Calculated properties

Formula	Case	Functional	Remark	⁶⁹Ga isotropic hyperfine coupling [MHz]	b(⁶⁹Ga) (axial hf term, A∥ = a + 2b) [MHz]
wurtzite GaN	Ru-for-Ga substitution, charge +2, spin 1/2, about Cs symmetry, nucleus: Ga with 4 N at 1.92 to 2.07 Å, 3.19 Å from the atom with the most spin	PBEsol on HSE06 geometries	the isotropic part lacks core polarization	50.3	7.90
beta-Ga$_{2}$O$_{3}$	Ga interstitial adjacent to a Mg-for-Ga substitution, charge +1, spin 1/2, on the Ga site with 6 O at a mean 2.00 Å, about C1 symmetry, nucleus: Ga with 4 O at 1.82 to 2.02 Å and 1 Ga at 2.48 Å, part of the defect, 2.48 Å from the atom with the most spin	HSE	this charge is never the stable one; the isotropic part lacks core polarization	752	47.3